Computed values

formula & system & method & remark & C_Q (e²qQ/h) of ⁶⁷Zn [MHz] & quadrupolar asymmetry parameter ηQ \\
\hline
low-density amorphous InGaZnO4 (4.75 g/cm³) & Zn atom (bonded to 3 O at 1.84 to 1.96 Å), defect-free, quenched sample 7 & r²SCAN & such values missed their lab check; a learned potential made the glass & 52.2 & 0.63 \\